| Compound | System | Theory | Remark | Result |
|---|---|---|---|---|
| amorphous InGaZnO4 | O atom (bonded to 1 In and 2 Ga; 2.80 Å from the defect) at an O vacancy (charge +2; the missing O was bonded to 1 In, 2 Ga and 1 Zn; nearest metals Ga at 2.3 Å, In at 2.4 Å, Ga at 2.5 Å, Ga at 2.8 Å and Zn at 2.9 Å) | r²SCAN | not checked against measurements; a learned potential made the glass; without the cell's charged background, about 0.2 eV higher per unit of positive charge; with the core hole its sign may differ | O 1s binding energy shift without final-state effects, relative to the O average in the defect-free film 0.60 eV; initial-state O 1s core-level binding energy shift relative to the same atom in the defect-free structure 0.37 eV |
| bare alpha-Al2O3 (0001) | C atom (bonded to H, O and 2 C; one of 4 alike) of intact adsorbed Ti(OiPr)4, coverage 0.73 per nm² | PBEsol ΔSCF on r²SCAN+rVV10 geometries | its lab check passed, but had no case like this | C 1s XPS peak position on a binding-energy scale zeroed at the adsorbate-free surface's vacuum level and calibrated with one measured line 291.53 eV |
| p(2×2) asymmetric-dimer reconstruction of clean Si(100) | Cl atom (bonded to Zr, and to Si of the surface; one of 2 alike) of intact adsorbed ZrCl4, coverage 0.85 per nm² | HSE06 ΔSCF on r²SCAN+rVV10 geometries | not checked against measurements; partly dissociated, with a bond stretched by over 18%; at best metastable, as a reacted form is lower | Cl 2p3/2 XPS chemical shift referenced to the Cl atom bonded to Zr in the free ZrCl4 molecule -1.26 eV |
| H-covered 4H-SiC(0001) with bilayer steps | reaction SiH2(g) + H* → SiH3* (insertion in a surface bond) at a surface C atom at a step's edge, 2.62 nm² cell | r²SCAN+rVV10 | not checked against measurements; a structure isn't fully relaxed | E_ads before reaction (negative = bound) -0.29 eV; energy change on going from the separated reactants to the product -2.43 eV |